Simulation summary

We ran r²SCAN on a neutral Bi vacancy in Cs5CuBi2 (space group R-3m) (32-atom cell) and found that its calculated widest gap near the Fermi level is 0.395 eV and its calculated gap between filled and empty levels is 0.033 eV.
We ran GGA-PBEsol on Cu at the Zn position in ZnIn2S2Se2 (space group P1) (1 out of 5) (remark: doubtful: the moment doesn't fit the electron count, so bands are partly filled on this k-mesh) and found that its calculated widest gap near the Fermi level is 0.888 eV and its calculated gap between filled and empty levels is 0.000 eV.
We ran GGA-PBEsol on Se substituting for I in Sr2ZnO2I2 (space group C2/m) (1 in 12) and found that its calculated widest gap near the Fermi level is 2.919 eV and its calculated gap between filled and empty levels is 0.078 eV.
We ran HSE on RbAgC2 (space group P4/mmm) and found that its calculated widest gap near the Fermi level is 3.640 eV and its calculated gap between filled and empty levels is 3.640 eV.